Compound; Symmetry; System; expt.; Functional; Result
TiMnCa2O6; #14; -; -; r²SCAN; "density 4.34 g/cm³; energy above competing phases -11 meV/atom; cohesive energy 5.96 eV/atom"
HgSr2N; #63; -; -; r²SCAN; "density 6.41 g/cm³; energy above competing phases -20 meV/atom; cohesive energy 2.86 eV/atom; states at Fermi level 0.40 per eV per atom"
CaCuF4; I4/mcm; -; -; r2SCAN+U; "density 4.00 g/cm³; energy above competing phases -13 meV/atom"
Ag2CdSnTe3S; Cm; -; -; r²SCAN; "density 5.71 g/cm³; energy above competing phases 25 meV/atom; cohesive energy 2.78 eV/atom"
HgMg4Se5; #160; -; -; r²SCAN; "density 4.27 g/cm³; energy above competing phases 12 meV/atom; cohesive energy 3.21 eV/atom"
CoNiSi4; R-3m; -; -; r²SCAN; "density 5.03 g/cm³; energy above competing phases -25 meV/atom; cohesive energy 5.10 eV/atom; states at Fermi level 0.17 per eV per atom"
Ru3Mo; #194; -; -; r²SCAN; "density 11.86 g/cm³; energy above competing phases -20 meV/atom; cohesive energy 6.18 eV/atom; states at Fermi level 0.98 per eV per atom"
Sn3AuPd5; #193; -; -; r²SCAN; "density 11.67 g/cm³; energy above competing phases 22 meV/atom; cohesive energy 4.19 eV/atom; states at Fermi level 0.28 per eV per atom"
SnMnF6; #148; -; density = 3.98 g/cm³ (LiSbF6 type, pycnometry); r²SCAN; "density 4.14 g/cm³; energy above competing phases -89 meV/atom; cohesive energy 4.29 eV/atom"
Y4Sb3; #166; no spin; -; optB86b-vdW; "density 5.58 g/cm³; states at Fermi level 0.498 per eV per atom"
NiTeO4; #109; -; -; r2SCAN+U; "density 6.33 g/cm³; energy above competing phases 35 meV/atom"
InZn2AgS4; #121; -; -; r²SCAN; "density 4.56 g/cm³; energy above competing phases 18 meV/atom; cohesive energy 3.26 eV/atom"
Ga2Pd2Mg7; #12; -; -; r²SCAN; "density 4.37 g/cm³; energy above competing phases 90 meV/atom; cohesive energy 2.65 eV/atom; states at Fermi level 0.26 per eV per atom"
Ho3GaTe2; Immm; -; -; r2SCAN+rVV10; "density 8.32 g/cm³; energy above competing phases 20 meV/atom; states at Fermi level 0.25 per eV per atom"
BiHg8; #139; -; -; r2SCAN+rVV10; "density 13.22 g/cm³; cohesive energy 0.89 eV/atom; states at Fermi level 0.35 per eV per atom"
AlInZn3O6; #160; -; -; r²SCAN; "density 5.72 g/cm³; energy above competing phases 34 meV/atom; cohesive energy 4.53 eV/atom"
SrIr4B4; P42/n; -; -; r²SCAN; "density 12.75 g/cm³; energy above competing phases -9 meV/atom; cohesive energy 6.65 eV/atom; states at Fermi level 0.51 per eV per atom"
WCaSr2O6; #14; -; -; r²SCAN; "density 5.93 g/cm³; energy above competing phases -38 meV/atom; cohesive energy 6.13 eV/atom"
silver chromium diselenide; #160; -; -; r²SCAN; "density 6.23 g/cm³; energy above competing phases -10 meV/atom; cohesive energy 3.43 eV/atom"
Mn3YBa2O7; #47; -; -; r²SCAN; "density 6.00 g/cm³; energy above competing phases 15 meV/atom; cohesive energy 5.59 eV/atom; states at Fermi level 0.11 per eV per atom"
Mg3SeS2; #15; -; -; r²SCAN; "density 3.24 g/cm³; energy above competing phases 16 meV/atom; cohesive energy 3.85 eV/atom"
PbRhBa; #62; -; -; r2SCAN+rVV10; "density 9.45 g/cm³; energy above competing phases 88 meV/atom; cohesive energy 4.16 eV/atom; states at Fermi level 0.79 per eV per atom"
Ga4GeAs2Te; I-42m; -; -; r2SCAN+rVV10; "density 5.38 g/cm³; energy above competing phases 15 meV/atom; cohesive energy 3.42 eV/atom"
UNa2Se3; #12; -; -; r2SCAN+rVV10; "density 5.61 g/cm³; energy above competing phases -63 meV/atom; cohesive energy 4.26 eV/atom"